DFT results

Formula; Symmetry; System; Method; Remark; Result
free-standing (100) slab of polar orthorhombic (Pca21) ZrO2 with 6 cation layers; -; polar axis c, 1×2 cell, bare, doped with 1 Si for Zr per 51 Å² cell, dopants in the outermost cation layer; r²SCAN+rVV10; "this method missed its lab check; includes the doped film's leaving its phase with the dopants in the middle"; segregation energy relative to the film center (negative = favorable) -0.177 eV per Si
monoclinic HfO2; P21/c; Ca on Hf's site, in the growth that favours it most, with chemical potentials relative to the elements of -5.74 eV for Ca and -9.21 eV for Hf; r²SCAN with HSE06 band edges; not checked against measurements; "E_form at the VBM (q = 0) 3.63 eV; E_form at the VBM (q = -2) 5.67 eV; formation energy with the Fermi level at midgap -0.02 eV"
La_Si in the TiN(001)/a-SiO2/TiN(001) stack with 1.7 excess O per nm²; -; d = 2.9 Å from the electrode's outermost plane, interface 1, 1 N + 3 O coordination, 8.6×10¹³ cm^-2; DFT-PBEsol; "one site in one model; the defect moves or rebonds away from this site"; "defect-induced gain in Bader electrons of the electrode -0.68; Bader partial charge of La 2.06 e"
gas-phase protolysis Si(CH3)3(N(CH3)2) + N2H4 → Si(CH3)2(N(CH3)2)(NHNH2) + CH4; -; -; transition-state theory with Eckart tunneling on ωB97M-V//ωB97X-D3(BJ); this method missed its lab check on rates; "log₁₀ of the rate coefficient in cm³ molecule⁻¹ s⁻¹ at 100 °C in the high-pressure limit -42.0; log₁₀ of the rate coefficient in cm³ molecule⁻¹ s⁻¹ at 200 °C in the high-pressure limit -36.4; log₁₀ of the rate coefficient in cm³ molecule⁻¹ s⁻¹ at 300 °C in the high-pressure limit -32.7; log₁₀ of the rate coefficient in cm³ molecule⁻¹ s⁻¹ at 400 °C in the high-pressure limit -30.0"
clean Co(0001); -; ordered monolayer of the carboxylic acid C7H6O2 (R-COOH → RCOO* + ½ H2, R = phenyl); r²SCAN+rVV10 on rev-vdW-DF2 geometries; this kind of calculation missed its lab check; packing density with the lowest energy per molecule among 3.17, 3.81 and 4.76 4.76 molecules/nm²
the gas-phase dissociation InMeF(dmp)⁻ (rearranged) → InMeF + dmp⁻; -; dmp: 3-dimethylaminopropyl; ωB97M-V//ωB97X-D3(BJ); "not checked against measurements; the ion is at best metastable; a dipole-bound anion wouldn't show in this basis"; 0 K dissociation energy 3.20 eV
gas-phase reaction SeCl(NH2) → SeCl + NH2; -; -; PBE0-D3(BJ); not checked against measurements; "bond strength as the dissociation enthalpy at T = 298 K 258.3 kJ/mol; reaction entropy ΔS_r (298 K, 1 bar) 145 J/(mol K)"
α-quartz SiO2; P3221; carbon at the oxygen position paired with hydrogen in an interstitial position, charge 0, spin 1/2, about C1 symmetry, nucleus: O with 2 Si at 1.60 to 1.62 Å, 2.75 Å from the atom with the most spin; PBEsol on HSE06 geometries; -; "isotropic ¹⁷O HFCC -10.3 MHz; anisotropic part b of the ¹⁷O hyperfine interaction (A∥ = a_iso + 2b) -3.92 MHz; C_Q(¹⁷O) -4.73 MHz; local spin population from Voronoi analysis 0.025 electrons"